Computed values

NaZn2AlTe4 [I-4, no. 82] | the study of doping limits (r2SCAN, against HSE06's band edges) | VBM-referenced Fermi energy at the hole-doping limit 1.02 eV | depth of the n-type pinning level below the bottom of the conduction band 0.39 eV | minimum of the electron and hole doping limits 0.39 eV
CdCN2 [R-3m] | the study of doping limits (r2SCAN, against HSE06's band edges) | VBM-referenced Fermi energy at the hole-doping limit 0.53 eV | depth of the n-type pinning level below the bottom of the conduction band 1.03 eV